Computed values

reaction Mo(N(CH3)2)(NH)* → Mo(N(CH3)2)* + NH* on Mo/N-terminated β-Mo2N(001); rev-vdW-DF2; length of the breaking Mo-N bond in the transition state 2.94 Å; ν_imag of the transition state (magnitude, slab frozen) 289 1/cm; net Bader charge of the adsorbate at the transition state -0.82 e; ZPE correction to Ea,fwd -0.05 eV